Simulation summary

1. In3HfSc2(101) (space group P4/mmm, No. 123), d_slab = 9.2 Å: DFT (r2SCAN) density of states within about 0.2 eV of the Fermi level 0.868 states/eV per atom
2. ScAgP2Se6 (space group P-31c), sheet, 4 layers: r2SCAN+D3(BJ)-ATM ionization potential 5.88 eV
3. Nb2BGe (space group P63/mmc), Ga substituting for Ge, 1 in 8: DFT (PBEsol) density of states within about 0.4 eV of the Fermi level 0.432 states/eV per atom
4. O₄SiZn₂ (space group I4̄2d), boron substitutional on zinc, 1 in 12: PET-OMat-S (machine-learned potential) substitution energy 0.62 eV
5. InSc5Y2N8 (space group P4/mmm, No. 123), neutral Va(N) center (next to 1 In, 4 Sc and 1 Y), 32-atom cell, chemical potentials of the pure elements: PET-OMat-S+D3(BJ) (machine-learned potential) formation energy 3.02 eV
6. BiPdMg2 (space group P4/mmm, No. 123), Li(Mg) center, 1/16 substitution: hybrid DFT (HSE06) density of states within about 0.4 eV of the Fermi level 0.297 states/eV per atom
7. Pt4Ta(100) (space group I4/m, No. 87), d_slab = 12.5 Å: hybrid DFT (HSE06) work function 5.00 eV
8. cadmium orthosilicate (Cd2SiO4) (space group Fddd, No. 70), (001) surface, d_slab = 8.9 Å: MS-B86bl (remark: doubtful: it includes the strain energy of another functional's geometry) surface energy 0.68 J/m²
9. GaInSSe (space group C2/m, No. 12), neutral O(i) center, 24-atom cell, chemical potentials of the pure elements: rVV10 formation energy -1.23 eV
10. MnPt7Si2 (space group I4/mmm): DFT (PBEsol) (remark: not the ground state) bulk modulus 234 GPa
11. La2AsSe(001) (space group I4_1/amd, No. 141), d_slab = 12.1 Å: MS1 (remark: doubtful: it includes the strain energy of another functional's geometry) surface energy 0.55 J/m²
12. PtGdP, (11-20) thin film, approximately 10 Å thick, with La on the outermost Gd sites: hybrid DFT (HSE06) (remark: doubtful) work function 3.51 eV
13. SnAsSe3 (space group R3m, No. 160), isolated sheet, 2-layer-thick film: DFT (LDA) (remark: doubtful) work function 5.08 eV
14. AgCuPd3Sb (space group Pm, No. 6): hybrid DFT (HSE06) volume 15.8 Å³ per atom
15. WTaS3Se (space group Cm, No. 8): vdW-DF-cx density of states within about 0.2 eV of the Fermi level 0.486 states/eV per atom
16. Y4CTe2 (space group P-1, No. 2), Si(C) center, 1/5 substitution: hybrid DFT (HSE06) density of states within about 0.4 eV of the Fermi level 0.451 states/eV per atom
17. Ni2PtZr2 (space group P4/mbm, No. 127): vdW-DF3-opt1 density of states within about 0.2 eV of the Fermi level 0.695 states/eV per atom
18. Pd11SiIn4 (space group C2), far pair: optB88-vdW density of states within about 0.4 eV of the Fermi level 0.402 states/eV per atom
19. LaRb3Cl6 (space group R-3, No. 148), Se(Cl) center, 1/18 substitution: vdW-DF2 net spin moment of the cell 1 μB, largest spin moment on one atom 0.807 μB
20. CaIrGa4 (space group Pmma): hybrid DFT (HSE06) density of states within about 0.4 eV of the Fermi level 0.200 states/eV per atom
21. Zr7HfN8 (space group P-6m2, No. 187): hybrid DFT (HSE06) density of states within about 0.4 eV of the Fermi level 0.204 states/eV per atom
22. Al7Ag2Y3 (space group C2/m, No. 12), Cd(Al) center (6-fold site), 1/21 substitution: DFT (LDA) (remark: doubtful: it includes the strain energy of another functional's geometry) substitution energy 0.58 eV
23. Cu2Pt3(10-10) (space group P-3m1, No. 164), d_slab = 9.4 Å: DFT (r2SCAN) surface energy 2.11 J/m²
24. Sn3TaS2Se6 (space group P3m1, No. 156), neutral Se(Sn) center (site 3 of 3), 48-atom cell, chemical potentials of the pure elements: DFT (LDA) (remark: doubtful: it includes the strain energy of another functional's geometry) formation energy 1.74 eV
25. cubic gallium(III) antimonide, Cu(Ga) center, 1/16 substitution: DFT (r2SCAN) (remark: doubtful) substitution energy 0.86 eV
26. AuPd3P8 (space group R-3, No. 148): DFT (r2SCAN) lattice constant a 8.190 Å, lattice constant c 10.06 Å
27. CoCaSb2, (101) thin film, film thickness ~8 Å, plane indexed on the ordered lattice: DFT (LDA) work function 4.42 eV
28. α-gallia, W(Ga) center, 1/16 substitution: DFT (r2SCAN) calculated widest gap near the Fermi level 3.416 eV, calculated gap between filled and empty levels 0.000 eV [measured: undoped Ga2O3 (α, corundum, R-3c): band gap 5.1 eV]
29. Hf2Zr2S7Se (space group Cm), sheet, 1 layer: HSE06+D3(BJ) calculated band gap 1.80 eV
30. TiSiNbGe3 (space group C2), (100) surface, 6.4 Å film: r2SCAN+SOC work function 4.30 eV
31. AlGa2BAs4(11-20) (space group R3m, No. 160), d_slab = 9.6 Å: hybrid DFT (HSE06) electron affinity 4.16 eV
32. copper iron tin sulfide (Cu2FeSnS4) (space group P-42m, No. 111): DFT (PBEsol) density of states within about 0.4 eV of the Fermi level 0.401 states/eV per atom, largest spin moment on one atom 3.047 μB